Compound, Symmetry, System, Functional, Remark, Result, measured
MgKRbH4, I4mm, under an applied pressure of 20 GPa, PBE0, -, computed lowest direct band-gap energy E_dir 5.649 eV, -
Al2AsSb, Pmn21, under an applied pressure of 6 GPa, LDA, -, computed lowest direct band-gap energy E_dir 0.636 eV, -
Al2GaIn2Sb5, R3m, -, HSE06, -, computed lowest direct band-gap energy E_dir 0.548 eV, -
cubic germanium telluride, -, -, PBEsol0, -, computed lowest direct band-gap energy E_dir 0.923 eV, -
CdMgSSe, R3m, "(0001) biaxial strain, ε = -0.75%", TASK, -, computed lowest direct band-gap energy E_dir 3.001 eV, -
PbAg2Cl4, C2/m, with the lattice vectors of Ag2PbBr4, HSE06, -, computed lowest direct band-gap energy E_dir 3.962 eV, -
delafossite CuInO2, R-3m, -0.75% uniaxial strain along [11-20], HSE06, -, computed lowest direct band-gap energy E_dir 2.650 eV; elastic strain energy 0.365 meV per atom; stress along the uniaxial loading direction (positive for tension) -1.136 GPa, -
hexagonal zinc metatitanate, -, "under uniaxial strain of +2.25% in the [0001] direction, other dimensions fixed", r²SCAN, -, computed lowest direct band-gap energy E_dir 3.489 eV, unstrained ZnTiO3 (R-3): band gap 3.06 eV
Ga2In4P3Sb3, Pmm2, -, HISS, -, computed lowest direct band-gap energy E_dir 0.768 eV; orientationally averaged effective hole mass (harmonic average) 0.153 m_0, -
SrCuAs, P63/mmc, -, SCAN, doubtful: the gap is so narrow that the bands may be crossed or inverted, computed lowest direct band-gap energy E_dir 0.450 eV, -
ZnBe3SeTe3, Pm, -, LDA, -, computed lowest direct band-gap energy E_dir 1.410 eV, -
Be2MgP2, P-3m1, -, PBEsol, -, computed lowest direct band-gap energy E_dir 2.672 eV, -
HfMg4Ge3O12, P-1, -, DD-RSH-CAM, -, computed lowest direct band-gap energy E_dir 6.683 eV, -
InCd2KSe4, I-42m, -, GW (G0W0 from HSE06), -, computed lowest direct band-gap energy E_dir 1.887 eV, -
NaBO2, I-42d, -, HSE12s, -, computed lowest direct band-gap energy E_dir 8.823 eV, -
InCdScO4, R3m, -, HSE06, -, computed lowest direct band-gap energy E_dir 2.756 eV, -